Computed values

* AgAlSe2 (P3m1), (11-20) surface, 7.4 Å film: optB88-vdW ionization potential (IP) 6.0 eV
* phosphonium bromide (P4/nmm), 2D form, 3-layer-thick film: rVV10 ionization potential (IP) 7.1 eV
* Ac$_{2}$SiBr$_{2}$ (P-3m1), 2D form, 2-layer-thick film: rVV10 ionization potential (IP) 4.8 eV
* (11-20) MgCd$_{2}$S$_{2}$Te surface (P3m1), slab thickness = 4.2 Å: r2SCAN meta-GGA ionization potential (IP) 6.2 eV
* (100) MgNiO$_{3}$ surface (Pnma), slab thickness = 7.7 Å: HSE06 hybrid DFT (remark: doubtful: this k-mesh is coarse for a metal) ionization potential (IP) 7.3 eV
* (11-20) MgCd$_{3}$Se$_{3}$Te surface (P3m1), slab thickness = 8.7 Å: HSE06 hybrid DFT ionization potential (IP) 6.2 eV
* Ga$_{2}$SeS (Pm), 2D form, 1 layer thick: PBEsol+D3(BJ) ionization potential (IP) 6.0 eV
* CsLaTe2 (R-3m), (11-20) surface, 7.0 Å film: r2SCAN meta-GGA ionization potential (IP) 4.0 eV
* (10-10) CaBi surface (P6$_{3}$/mmc), slab thickness = 8.4 Å: HSE06 hybrid DFT ionization potential (IP) 2.9 eV
* (110) copper(I) oxide surface (Cmcm), slab thickness = 13.1 Å: SOGGA ionization potential (IP) 5.3 eV [measured: Cu2O (Pn-3m): ionisation energy 5.4 eV]
* (100) HfZrN$_{2}$O surface (I4mm), slab thickness = 6.0 Å: TM ionization potential (IP) 4.6 eV
* (001) NaCuZrTe$_{3}$ surface (Pnma), slab thickness = 5.4 Å: r2SCAN meta-GGA ionization potential (IP) 4.8 eV
* SbSe2 (C2/m), sheet, 4 layers: r2SCAN+D3(BJ) ionization potential (IP) 4.9 eV
* (11-20) CaHgO$_{2}$ surface (R-3m), slab thickness = 3.6 Å: r2SCAN+SOC ionization potential (IP) 5.9 eV
* HgTlCl, (100) film, about 9 Å thick (on the ordered crystal's own axes): r2SCAN meta-GGA ionization potential (IP) 5.4 eV
* WMoSeTe3, sheet: DFT (PBEsol) (remark: doubtful) ionization potential (IP) 5.0 eV
* (010) Mg$_{3}$Zn$_{3}$S$_{5}$Se surface (Cm), slab thickness = 17.7 Å: mTASK ionization potential (IP) 6.3 eV
* (010) InBiS$_{2}$ surface (C2/m), slab thickness = 9.3 Å: HISS (remark: doubtful: this k-mesh is coarse for a metal) ionization potential (IP) 5.1 eV
* (010) MgBe$_{2}$Se$_{3}$ surface (Cc), slab thickness = 5.8 Å: HSE06 hybrid DFT ionization potential (IP) 6.2 eV
* (100) Ba$_{4}$SbTe$_{2}$Br surface (I4/mmm), slab thickness = 13.8 Å: rev-vdW-DF2 ionization potential (IP) 3.5 eV
* (100) high-temperature La$_{2}$WO$_{6}$ surface, slab thickness = 11.0 Å: r2SCAN meta-GGA ionization potential (IP) 7.1 eV
* Cu2SnBr6, neutral Br vacancy in a sheet, 36-atom cell: r2SCAN+D3(BJ) ionization potential (IP) 5.8 eV
* BaCuAs (P213), (001) surface, 13.2 Å film: r2SCAN meta-GGA ionization potential (IP) 2.8 eV
* NiTa2S6 (C2/m), sheet, 1 layer: HSE12s ionization potential (IP) 6.0 eV